Computed values

Al₄GaPt [I4₁/amd]; PET-OMat-S (machine-learned potential); bulk modulus: 89 GPa
HgCdBeTe₃ [Cm]; PBEsol; bulk modulus: 46 GPa
Pb₅S₃Se₂ [C2/m]; PBEsol; bulk modulus: 57 GPa
Fr₃Sb [I4/mmm]; PBEsol; bulk modulus: 12 GPa